{"compound": "the aqueous cleavage of the Si-O bond of Si(OH)2-O in the ring Si(OH)2O(SiH2O)3 (a cluster model of SiO2) by water (helped by NH3)", "system": "3 further explicit waters, etchant at 1 mol/L, associative path", "method": "ωB97M-V/SMD//B3LYP-D4", "remark": "this method missed its lab check; the change with temperature is unreliable", "Gibbs free energy barrier at 80 °C (largest rise from the reactants or any preceding minimum) [kJ mol⁻¹]": 75.0, "log₁₀(k_TST/s⁻¹) per bond (80 °C, [etchant] = 1 M)": 1.8}
{"compound": "scission of the Si-N bond of Si(OH)3-NHSiH3 (a Si3N4 model cluster) by OH⁻ in aqueous solution", "system": "1 further explicit water, etchant at 1 mol/L, associative path", "method": "ωB97M-V/SMD//B3LYP-D4", "remark": "this method missed its lab check; the change with temperature is unreliable; with so few waters the barrier may be far off; ωB97M-V's Si-N barriers are far below those from measured etch rates", "Gibbs free energy barrier at 80 °C (largest rise from the reactants or any preceding minimum) [kJ mol⁻¹]": 53.4, "log₁₀(k_TST/s⁻¹) per bond (80 °C, [etchant] = 1 M)": 5.0}
{"compound": "wet-etch step in which aqueous F⁻ breaks the W-O bond of the WO3 cluster model WO2(OH)-OWO2OH", "system": "without additional explicit water molecules, etchant 1 mol L⁻¹, route in which the metal binds the incoming group first", "method": "ωB97M-V/SMD//B3LYP-D4", "remark": "this method missed its lab check; the change with temperature is unreliable; the metal has fewer neighbors than in many solids, so may react far more easily than its film; the metal may hold too few waters; with so few waters the barrier may be far off; ωB97M-V's barriers on metals are below measured ones; forms with a further bridge, which can be much lower, were left out", "Gibbs free energy barrier at 80 °C (largest rise from the reactants or any preceding minimum) [kJ mol⁻¹]": 31.1, "log₁₀(k_TST/s⁻¹) per bond (80 °C, [etchant] = 1 M)": 8.3}
{"compound": "aqueous-phase scission of the molybdenum–oxygen bond in MoO2(OH)-OMoO2OH (a molecular model for MoO3) by H2SO4", "system": "3 additional explicit water molecules, 1 M preassociated etchant, incoming ligand binds to the metal first", "method": "ωB97M-V/SMD//B3LYP-D4", "remark": "this method missed its lab check; the change with temperature is unreliable; the metal has fewer neighbors than in many solids, so may react far more easily than its film; the metal may hold too few waters; ωB97M-V's barriers on metals are below measured ones; forms with a further bridge, which can be much lower, were left out", "Gibbs free energy barrier at 80 °C (largest rise from the reactants or any preceding minimum) [kJ mol⁻¹]": 41.7, "log₁₀(k_TST/s⁻¹) per bond (80 °C, [preassociated etchant] = 1 M)": 6.7, "Gibbs free energy barrier at 160 °C (largest rise from the reactants or any preceding minimum) [kJ mol⁻¹]": 59.5, "log₁₀(k_TST/s⁻¹) per bond (160 °C, [preassociated etchant] = 1 M)": 5.8}
{"compound": "Si-O bond breaking in Si(OH)3-OSi(CH3)3 by water attack in aqueous solution, as a cluster model of a silylated oxide or low-k film", "system": "in neat water with 3 additional explicit waters, associative route", "method": "ωB97M-V/SMD//B3LYP-D4", "remark": "this method missed its lab check; the change with temperature is unreliable", "Gibbs free energy barrier at 80 °C (largest rise from the reactants or any preceding minimum) [kJ mol⁻¹]": 110.3, "log10 k (Eyring, per bond, k in s⁻¹, 80 °C, pure water)": -3.5, "Gibbs free energy barrier at 160 °C (largest rise from the reactants or any preceding minimum) [kJ mol⁻¹]": 127.0, "log10 k (Eyring, per bond, k in s⁻¹, 160 °C, pure water)": -2.4}
{"compound": "aqueous oxidation of the Si-Si bond of SiF3-SiH2PH2 (a cluster model of phosphorus-doped silicon) by peracetic acid", "system": "with 3 extra water molecules treated explicitly, 1 mol L⁻¹ etchant, oxidation via a multistep mechanism", "method": "ωB97M-V/SMD//B3LYP-D4", "remark": "this method missed its lab check; the change with temperature is unreliable", "Gibbs free energy barrier at 80 °C (largest rise from the reactants or any preceding minimum) [kJ mol⁻¹]": 63.9, "log₁₀(k_TST/s⁻¹) per bond (80 °C, [etchant] = 1 M)": 3.4}
{"compound": "ZrF3-NHZr(OH)3 + HF2⁻ reaction in water (Zr–N cleavage, cluster model of an oxidized Zr nitride surface)", "system": "explicit solvation by 3 further H2O, 1 mol dm⁻³ etchant, mechanism in which the metal first coordinates the new ligand", "method": "ωB97M-V/SMD//B3LYP-D4", "remark": "this method missed its lab check; the change with temperature is unreliable; the metal has fewer neighbors than in many solids, so may react far more easily than its film; the metal may hold too few waters; ωB97M-V's barriers on metals are below measured ones; forms with a further bridge, which can be much lower, were left out", "Gibbs free energy barrier at 80 °C (largest rise from the reactants or any preceding minimum) [kJ mol⁻¹]": 60.5, "log₁₀(k_TST/s⁻¹) per bond (80 °C, [etchant] = 1 M)": 3.9}
{"compound": "B–O bond breaking by HF2⁻(aq) in the B(OH)2-OSi(OH)3 cluster model of borosilicate glass", "system": "no extra explicit H2O, [etchant] = 1 M, associative mechanism", "method": "ωB97M-V/SMD//B3LYP-D4", "remark": "this method missed its lab check; the change with temperature is unreliable; with so few waters the barrier may be far off", "Gibbs free energy barrier at 80 °C (largest rise from the reactants or any preceding minimum) [kJ mol⁻¹]": 55.2, "log₁₀(k_TST/s⁻¹) per bond (80 °C, [etchant] = 1 M)": 4.7}
{"compound": "SiF3-NHSiH3 + H3O⁺ acid hydrolysis reaction in water (Si–N cleavage, silicon nitride cluster model)", "system": "6 added explicit waters, c(etchant) = 1 mol/L, along the associative path", "method": "ωB97M-V/SMD//B3LYP-D4", "remark": "this method missed its lab check; the change with temperature is unreliable; ωB97M-V's Si-N barriers are far below those from measured etch rates", "Gibbs free energy barrier at 80 °C (largest rise from the reactants or any preceding minimum) [kJ mol⁻¹]": 46.1, "log₁₀(k_TST/s⁻¹) per bond (80 °C, [etchant] = 1 M)": 6.1, "Gibbs free energy barrier at 160 °C (largest rise from the reactants or any preceding minimum) [kJ mol⁻¹]": 61.4, "log₁₀(k_TST/s⁻¹) per bond (160 °C, [etchant] = 1 M)": 5.6}
{"compound": "aqueous cleavage of the Si-N bond of Si(OPO(OH)2)(OH)2-NHSiH3 (a cluster model of nitride in phosphoric acid) by HF2⁻ with NH4⁺", "system": "reactants plus 3 explicit H2O, preformed etchant complex conc. 1 M, associative mechanism", "method": "ωB97M-V/SMD//B3LYP-D4", "remark": "this method missed its lab check; the change with temperature is unreliable; ωB97M-V's Si-N barriers are far below those from measured etch rates", "Gibbs free energy barrier at 80 °C (largest rise from the reactants or any preceding minimum) [kJ mol⁻¹]": 32.7, "log₁₀(k_TST/s⁻¹) per bond (80 °C, [preassociated etchant] = 1 M)": 8.0}
{"compound": "hydrolytic cleavage of the germanium–silicon bond of the SiGe model compound GeH(SiH3)(OH)-SiH3 by H3O⁺ in aqueous acid", "system": "extra explicit H2O: 3, etchant: 1 mol/L, pathway: direct, no adduct", "method": "ωB97M-V/SMD//B3LYP-D4", "remark": "this method missed its lab check; the change with temperature is unreliable; a structure keeps a stray imaginary mode; probably too high, as the hydronium must stay beside the bond; ωB97M-V's barriers for Ge and SiGe are far above those from measured etch rates", "Gibbs free energy barrier at 80 °C (largest rise from the reactants or any preceding minimum) [kJ mol⁻¹]": 194.9, "log₁₀(k_TST/s⁻¹) per bond (80 °C, [etchant] = 1 M)": -16.0, "Gibbs free energy barrier at 160 °C (largest rise from the reactants or any preceding minimum) [kJ mol⁻¹]": 209.8, "log₁₀(k_TST/s⁻¹) per bond (160 °C, [etchant] = 1 M)": -12.3}
{"compound": "the aqueous cleavage of the In-As bond of In(OH)2(H2O)-AsH2 (a cluster model of InAs) by HF", "system": "2 further explicit waters, etchant at 1 mol/L, a path on which the metal first binds the new group", "method": "ωB97M-V/SMD//B3LYP-D4", "remark": "this method missed its lab check; the change with temperature is unreliable; the metal has fewer neighbors than in many solids, so may react far more easily than its film; the metal may hold too few waters; ωB97M-V's barriers on metals are below measured ones", "Gibbs free energy barrier at 80 °C (largest rise from the reactants or any preceding minimum) [kJ mol⁻¹]": 103.5, "log₁₀(k_TST/s⁻¹) per bond (80 °C, [etchant] = 1 M)": -2.4}
{"compound": "H2PO4⁻-assisted hydrolysis of the Si–N bond in Si(NH2)3-N(SiH3)2 (a silicon nitride cluster model) in aqueous solution", "system": "3 added explicit waters, c(etchant) = 1 mol/L, along the associative path", "method": "ωB97M-V/SMD//B3LYP-D4", "remark": "this method missed its lab check; the change with temperature is unreliable; another of the molecules may react from a side branch more easily; a lower path may exist; ωB97M-V's Si-N barriers are far below those from measured etch rates", "Gibbs free energy barrier at 80 °C (largest rise from the reactants or any preceding minimum) [kJ mol⁻¹]": 61.2, "log₁₀(k_TST/s⁻¹) per bond (80 °C, [etchant] = 1 M)": 3.8, "Gibbs free energy barrier at 160 °C (largest rise from the reactants or any preceding minimum) [kJ mol⁻¹]": 76.7, "log₁₀(k_TST/s⁻¹) per bond (160 °C, [etchant] = 1 M)": 3.7}
{"compound": "wet-etch step in which aqueous F⁻ breaks the Ta-O bond of the Ta2O5 cluster model TaO(OH)2-OTaO(OH)2", "system": "without additional explicit water molecules, etchant 1 mol L⁻¹, route in which the metal binds the incoming group first", "method": "ωB97M-V/SMD//B3LYP-D4", "remark": "this method missed its lab check; the change with temperature is unreliable; the metal has fewer neighbors than in many solids, so may react far more easily than its film; the metal may hold too few waters; with so few waters the barrier may be far off; ωB97M-V's barriers on metals are below measured ones; forms with a further bridge, which can be much lower, were left out", "Gibbs free energy barrier at 80 °C (largest rise from the reactants or any preceding minimum) [kJ mol⁻¹]": 83.8, "log₁₀(k_TST/s⁻¹) per bond (80 °C, [etchant] = 1 M)": 0.5}
{"compound": "the aqueous cleavage of the Si-O bond of Si(OH)2F-OSiH3 (a cluster model of SiO2) by HF", "system": "4 further explicit waters, etchant at 1 mol/L, associative path", "method": "ωB97M-V/SMD//B3LYP-D4", "remark": "this method missed its lab check; the change with temperature is unreliable", "Gibbs free energy barrier at 80 °C (largest rise from the reactants or any preceding minimum) [kJ mol⁻¹]": 50.5, "log₁₀(k_TST/s⁻¹) per bond (80 °C, [etchant] = 1 M)": 5.4}
{"compound": "the aqueous cleavage of the Si-Si bond of Si(NH2)3-SiH3 (a cluster model of silicon-rich nitride) by F⁻", "system": "3 further explicit waters, etchant at 1 mol/L, associative path", "method": "ωB97M-V/SMD//B3LYP-D4", "remark": "this method missed its lab check; the change with temperature is unreliable", "Gibbs free energy barrier at 80 °C (largest rise from the reactants or any preceding minimum) [kJ mol⁻¹]": 71.4, "log₁₀(k_TST/s⁻¹) per bond (80 °C, [etchant] = 1 M)": 2.3}
{"compound": "oxidation in aqueous solution of the Si-Si bond in SiH(OH)-Si on an edge of a ten-silicon-atom cage capped with H, mimicking a (100) face, by H2O2 together with HF", "system": "stepwise oxidation mechanism, with 3 additional explicit waters, etchant as a preformed complex at 1 M", "method": "ωB97M-V/SMD//B3LYP-D4", "remark": "this method missed its lab check; the change with temperature is unreliable", "Gibbs free energy barrier at 80 °C (largest rise from the reactants or any preceding minimum) [kJ mol⁻¹]": 83.4, "log₁₀(k_TST/s⁻¹) per bond (80 °C, [preassociated etchant] = 1 M)": 0.5}
{"compound": "aqueous cleavage of the Si-C bond of SiF3-CH=CH2 (a cluster model of a low-k film, as made or after a plasma) by HF", "system": "3 added explicit waters, c(etchant) = 1 mol/L, along the associative path", "method": "ωB97M-V/SMD//B3LYP-D4", "remark": "this method missed its lab check; the change with temperature is unreliable", "Gibbs free energy barrier at 80 °C (largest rise from the reactants or any preceding minimum) [kJ mol⁻¹]": 116.3, "log₁₀(k_TST/s⁻¹) per bond (80 °C, [etchant] = 1 M)": -4.3}
{"compound": "aqueous-phase reaction Si(OH)3-Si(SiH3)(GeH3)2 + HF2⁻ (Si–Si cleavage, SiGe cluster model)", "system": "3 added explicit waters, c(etchant) = 1 mol/L, along the associative path", "method": "ωB97M-V/SMD//B3LYP-D4", "remark": "this method missed its lab check; the change with temperature is unreliable", "Gibbs free energy barrier at 80 °C (largest rise from the reactants or any preceding minimum) [kJ mol⁻¹]": 63.7, "log₁₀(k_TST/s⁻¹) per bond (80 °C, [etchant] = 1 M)": 3.4}
{"compound": "hydrolytic cleavage of the hafnium–oxygen bond of the HfO2 model compound Hf(OH)3-OHf(OH)3 by H3O⁺ in aqueous acid", "system": "with 6 extra water molecules treated explicitly, 1 mol L⁻¹ etchant, via hydrolysis", "method": "ωB97M-V/SMD//B3LYP-D4", "remark": "this method missed its lab check; the change with temperature is unreliable; the metal has fewer neighbors than in many solids, so may react far more easily than its film; the metal may hold too few waters; ωB97M-V's barriers on metals are below measured ones; forms with a further bridge, which can be much lower, were left out", "Gibbs free energy barrier at 80 °C (largest rise from the reactants or any preceding minimum) [kJ mol⁻¹]": 62.8, "log₁₀(k_TST/s⁻¹) per bond (80 °C, [etchant] = 1 M)": 3.6, "Gibbs free energy barrier at 160 °C (largest rise from the reactants or any preceding minimum) [kJ mol⁻¹]": 63.6, "log₁₀(k_TST/s⁻¹) per bond (160 °C, [etchant] = 1 M)": 5.3}
{"compound": "aqueous Si(SiH3)3-H + HF2⁻ reaction (Si-H cleavage, Si cluster model)", "system": "1 further explicit water, etchant at 1 mol/L, associative path", "method": "ωB97M-V/SMD//B3LYP-D4", "remark": "this method missed its lab check; the change with temperature is unreliable; rough, as its top isn't a saddle; with so few waters the barrier may be far off", "Gibbs free energy barrier at 80 °C (largest rise from the reactants or any preceding minimum) [kJ mol⁻¹]": 96.9, "log₁₀(k_TST/s⁻¹) per bond (80 °C, [etchant] = 1 M)": -1.5}
{"compound": "Si–Si bond rupture in aqueous medium with HF2⁻ as the etching species (silicon represented by the cluster SiH2(SiH3)–SiH3)", "system": "1 further explicit water, etchant at 1 mol/L, associative path", "method": "ωB97M-V/SMD//B3LYP-D4", "remark": "this method missed its lab check; the change with temperature is unreliable; with so few waters the barrier may be far off", "Gibbs free energy barrier at 80 °C (largest rise from the reactants or any preceding minimum) [kJ mol⁻¹]": 117.5, "log₁₀(k_TST/s⁻¹) per bond (80 °C, [etchant] = 1 M)": -4.5}
{"compound": "aqueous cleavage of the Si-Ge bond of Si(OH)2-Ge on an edge of a ten-atom cage cut from silicon and capped with H, as on a (100) face, with Si elsewhere (a cluster model of SiGe) by HF2⁻", "system": "3 added explicit waters, c(etchant) = 1 mol/L, along the associative path", "method": "ωB97M-V/SMD//B3LYP-D4", "remark": "this method missed its lab check; the change with temperature is unreliable; ωB97M-V's barriers for Ge and SiGe are far above those from measured etch rates", "Gibbs free energy barrier at 80 °C (largest rise from the reactants or any preceding minimum) [kJ mol⁻¹]": 50.1, "log₁₀(k_TST/s⁻¹) per bond (80 °C, [etchant] = 1 M)": 5.5}
{"compound": "Si-Ge bond oxidation by H2O2 + HF in water (SiGe, cluster model Si(OH)3-GeH3)", "system": "stepwise oxidation mechanism, with 3 additional explicit waters, etchant as a preformed complex at 1 M", "method": "ωB97M-V/SMD//B3LYP-D4", "remark": "this method missed its lab check; the change with temperature is unreliable; ωB97M-V's barriers for Ge and SiGe are far above those from measured etch rates", "Gibbs free energy barrier at 80 °C (largest rise from the reactants or any preceding minimum) [kJ mol⁻¹]": 113.1, "log₁₀(k_TST/s⁻¹) per bond (80 °C, [preassociated etchant] = 1 M)": -3.9}